We ran r²SCAN on migration of the iodine interstitial in orthorhombic IrSi in Pnma, no. 62 (at rest I takes a site of Si and pushes that atom out, at the highest saddle for diffusion within the (100) plane, I next to 2 Ir and 5 Si, host Ir/Si displaced off the lattice sites) and found that its shortest I-Ir interatomic distance is 2.42 Å, its shortest I-Si interatomic distance is 2.49 Å, its distance from I to the nearest ideal Si lattice site (vacant) is 1.14 Å and its distance from I to the nearest Ir vacancy is 1.3 Å.